a-InGaZnO4 (low density, 4.75 g/cc), O atom (bonded to 1 In, 1 Ga and 1 Zn at 1.82 to 2.20 Å), defect-free, quenched sample 6; r2SCAN with semicore states (remark: such values missed their lab check; a learned potential made the glass); quadrupole coupling C_Q of ¹⁷O: 5.74 MHz